DFT results

Task: estimate the r2SCAN ΔSCF on r2SCAN+rVV10 geometries result for a C atom (bonded to 3 H and Si; one of 3 alike) of intact adsorbed SiMe4 on bare β-Si3N4(0001) (coverage 0.67 per nm²) (remark: not checked against measurements; the surface is metastable, as it has a lower form; at best metastable, as a reacted form is lower).
Answer: core-level C 1s binding-energy shift (relative to C bonded to 3 H and Si in gaseous SiMe4) 0.45 eV, initial-state part of the C 1s shift (relative to C bonded to 3 H and Si in gaseous SiMe4) 1.38 eV and final-state (screening) part of the C 1s shift (relative to C bonded to 3 H and Si in gaseous SiMe4) -0.93 eV

Q: What does HSE06 ΔSCF on r2SCAN+rVV10 geometries give for a C atom (in C3H6O; bonded to 3 H and C; one of 2 alike) of reacted acetone (turned into C4H9O (with CH3 from the slab, on Si)) on amorphous SiO$_{2}$ bearing 2.1 trimethylsiloxy (OSiMe3) groups and 2.1 OH per nm² (coverage 0.69 × 10¹⁴ cm⁻²) (remark: not checked against measurements; one small patch, and a learned potential made the glass; the surface is metastable, as it has a lower form; other products may be lower)?
A: The ΔBE(C 1s) relative to the C bonded to 3 H and C in gaseous (CH3)2CO is -1.73 eV.

Task: estimate the RPBE ΔSCF on r2SCAN+rVV10 geometries result for a C atom (in C9H24N3Zr; bonded to 2 H, N, C and Zr) of reacted Zr(NEtMe)4 (split into C9H24N3Zr (on Mo and O) and C3H8N (on Mo)) on p(2×1)-O/Mo(110) (0.5 ML, threefold hollow) (coverage 0.55 × 10¹⁴ cm⁻²) (remark: not checked against measurements; other products may be lower).
Answer: core-level C 1s binding-energy shift (relative to C bonded to 2 H, N and C in gaseous Zr(NEtMe)4, after adding the adsorbate-free surface's work function) 0.14 eV

Task: estimate the r2SCAN ΔSCF on r2SCAN+rVV10 geometries result for a C atom (in C11H10Co2O5; bonded to O and 2 Co) of the adsorbed product of the step CCTBA → CO* + C11H10Co2O5* (CCTBA dissociates at its Co-C bond) on bare TiN(100) surface (coverage 0.86 × 10¹⁴ cm⁻²) (remark: not checked against measurements; the product may have lower forms).
Answer: core-level C 1s binding-energy shift (relative to C bonded to O and Co in gaseous CCTBA, a mean over 6 such atoms, after adding the adsorbate-free surface's work function) -4.51 eV, initial-state part of the C 1s shift (relative to C bonded to O and Co in gaseous CCTBA, a mean over 6 such atoms, after adding the adsorbate-free surface's work function) -1.65 eV and final-state (screening) part of the C 1s shift (relative to C bonded to O and Co in gaseous CCTBA, a mean over 6 such atoms, after adding the adsorbate-free surface's work function) -2.86 eV